Computed values

| crystal | case | functional | remark | change in adsorption energy from the clean surface (positive if weaker) [eV] |
|---|---|---|---|---|
| CH2CCHC adsorbed on Ir(111) precovered with 3.9 O per nm² | 1.03 nm² cell | RPBE//rev-vdW-DF2 | the same calculation in rev-vdW-DF2 missed its lab check on clean surfaces | 0.49 |
| NH3 on Rh(211) precovered with C5HF6O2 (hfac) at 1.7 per nm² | 1.78 nm² cell, hfac: hexafluoroacetylacetonate | r2SCAN+rVV10//rev-vdW-DF2 | the same calculation in rev-vdW-DF2 missed its lab check on clean surfaces; the layer has a lower arrangement that the search missed; the search may have missed a lower arrangement of the layer; the slab's lower magnetic state isn't used; the clean surface's cell may differ in width | -0.45 |